Task: estimate the DD-RSH-CAM result for interstitial C in dysprosium oxide (Dy2O3) in Ia-3, no. 206.
Answer: nearest-neighbor C-O distance (charge state +4) 1.25 angstrom, nearest-neighbor C-O distance (charge state +2) 1.29 angstrom, nearest-neighbor C-O distance (charge state +1) 1.40 angstrom, nearest-neighbor C-O distance (charge state 0) 1.29 angstrom, nearest-neighbor C-O distance (charge state -1) 1.37 angstrom and nearest-neighbor C-O distance (charge state -2) 1.50 angstrom

Q: What does r²SCAN give for Zr2Al4C5 in R-3m, no. 166 (r2SCAN structure)?
A: The product of bulk resistivity and electron mean free path for current along a, with constant mean free path is 30.1 ×10⁻¹⁶ Ω m², the ρλ along the c axis at constant λ is 113 ×10⁻¹⁶ Ω m² and the product of bulk resistivity and electron mean free path ρ_0λ (constant λ, conductivity averaged over directions) is 39.9 ×10⁻¹⁶ Ω m².

Task: estimate the transition-state theory on ωB97M-V result for the gas-phase reaction Ru(acac)2(cod) + H2 → RuH(acac)(cod) + Hacac (acac: acetylacetonato, cod: 1,5-cyclooctadiene) (remark: not checked against measurements; oxidative addition wasn't searched).
Answer: log10 of the pseudo-first-order rate constant in s⁻¹ at 100 Pa of co-reactant and 200 °C -6.3, log10 of the pseudo-first-order rate constant in s⁻¹ at 100 Pa of co-reactant and 300 °C -4.5 and log10 of the pseudo-first-order rate constant in s⁻¹ at 100 Pa of co-reactant and 400 °C -3.2

Q: What does r2SCAN-D4//ωB97X-D3(BJ) give for the gas-phase dissociation ScOBr → ScO + Br (remark: not checked against measurements)?
A: The BDE at 0 K is 4.26 eV.

Q: What does ωB97M-V//ωB97X-D3(BJ) give for AlH(NH2)2⁺ → H⁺ + Al(NH2)2 in the gas phase (remark: not checked against measurements)?
A: The fragmentation energy at 0 K is 8.08 eV.

Task: estimate the harmonic transition-state theory on RPBE//rev-vdW-DF2 result for the reaction CH3NCH* → CH3N* + CH* on Mo(110).
Answer: log₁₀ of the forward rate constant k_f (s⁻¹) at 200 °C 5.2, log₁₀ of the forward rate constant k_f (s⁻¹) at 300 °C 6.6, log₁₀ of the forward rate constant k_f (s⁻¹) at 400 °C 7.6 and log₁₀(k_−1/s⁻¹), reverse step, per site with θ = 1 for each reacting adsorbate, T = 300 °C -4.0

Task: estimate the HSE result for monoclinic ZrO2 (P21/c) alloyed with Ti at 9.38% of the metal sites (stress-free, one quasi-random Zr29Ti3O64 cell) (remark: not checked against measurements).
Answer: tr(ε_∞)/3 4.62

Q: What does HSE give for a Mg atom occupying an In lattice site neighboring an In vacancy in bixbyite indium oxide (charge 0, spin 1, on the In site with 6 O at a mean 2.18 Å and the In site with 6 O at a mean 2.19 Å, about C1 symmetry, nucleus: O with 1 O at 1.21 Å, with the most spin)?
A: The smallest-magnitude principal value of the ¹⁷O hyperfine tensor is 49.3 MHz, the intermediate-magnitude principal value of the ¹⁷O hyperfine tensor is -84.9 MHz, the ¹⁷O principal hyperfine coupling constant (largest in magnitude) is -86.7 MHz and the core spin-polarisation contribution to A_iso(¹⁷O) is 73.0 MHz.

Q: What does r²SCAN give for diffusion of the Al vacancy along the coincidence interface of CoAl(110) with Si-terminated 3C-SiC(111) (matched at 8:11 surface cells, rotated by 12.4°, SiC strained by 3.1% and -3.3%) (remark: this method missed its lab check; an idealized interface; the host has moments that may be an artifact; not relaxed in its magnetic state; the interface was relaxed in a higher electronic state)?
A: The energy of the defect at the boundary minus that of the same defect in bulk CoAl is -1.14 eV.

Q: What does r2SCAN+rVV10 give for the reaction NH3(g) → N(surface) + 3/2 H2(g) on N-covered Cu(100) at a coverage of 15.8 N atoms/nm², starting from the clean surface (1.01 nm² cell) (remark: this method missed its lab check; a rebuilt layer, which a real surface needn't reach)?
A: The average reaction energy from zero to this coverage is 1.70 eV.

Q: What does r2SCAN-D4//ωB97X-D3(BJ) give for the gas-phase dissociative ionization e⁻ + BMe(NMe2)2 → BMe(NMe2)⁺ + NMe2 + 2 e⁻ (remark: not checked against measurements)?
A: The thermodynamic energy threshold E_thr at 0 K is 10.04 eV.

Task: estimate the ωB97M-V/SMD//B3LYP-D4 with 12 explicit outer waters result for aqueous [CrF2(OH)3(H2O)]²⁻ (octahedral, quartet).
Answer: summed IAO partial charge of the outer waters -0.72 e